DFT results

Q: What does ωB97M-V/SMD//B3LYP-D4 with no outer waters give for [Ni(C₃H₂O₄)(OH)(H₂O)₃]⁻ in aqueous solution (octahedral, triplet, ligand bound by 2 carboxyl O; ligand, in any protonation state: malonate)?
A: The min. Wiberg BO for Ni–O(carboxyl) is 0.19, the max WBI(Ni–O_carboxyl) is 0.20, the Ni-OH bond order (Wiberg) is 0.24, the lowest Ni–OH2 Wiberg bond index is 0.12 and the Ni–H₂O Wiberg bond order (highest value) is 0.14.